| formula | case | functional | remark | solution energy (taking up wurtzite ZnO and giving off rutile SnO2) [eV per Zn] | ΔE_vac(doped) − ΔE_vac(undoped) with ΔE_vac taken as dopant-side face minus far face [eV] |
|---|---|---|---|---|---|
| a free-standing (110) film of 6 cation layers cut from rutile (P42/mnm) SnO2 | 2×1 cell, bare, doped with 1 Zn for Sn and 1 O vacancy per 43 Å² cell, dopants in the second cation layer | LDA on r²SCAN+rVV10 geometries | not checked against measurements | 2.161 | -0.05 |